intermediate 1 in the scission of the Si-Sn bond of SiGeSn (cluster model SiH2(OH)-SnH3) by the HF2⁻ anion in an aqueous medium (3 further explicit waters, etchant at 1 mol/L, associative path; at this point: adduct) was studied in B3LYP-D4/C-PCM, where its interatomic distance r(Si-Sn) for the bond to the departing group equals 2.599 Å, its new-bond length d(Si–F) equals 1.830 Å and its bond angle between the newly attached and departing groups equals 88 degrees.